r2SCAN on HSE06 geometries predicts that the vacancy–Ca complex (VAl–CaAl) in sapphire (aluminum(III) oxide) (charge -3, spin 1/2, about C1 symmetry, nucleus: Ca with 6 O at 2.07 to 2.35 Å, part of the defect, 2.07 Å from the atom with the most spin) (remark: the isotropic part lacks core polarization) has a ⁴³Ca Fermi-contact hyperfine constant of -15.9 MHz and an anisotropic ⁴³Ca hyperfine constant b (A∥ = a + 2b) of -4.16 MHz.